First-principles data

## ScGaIn2N4 (Pm)
RPA@r²SCAN results
enthalpy of formation: -0.6 eV/atom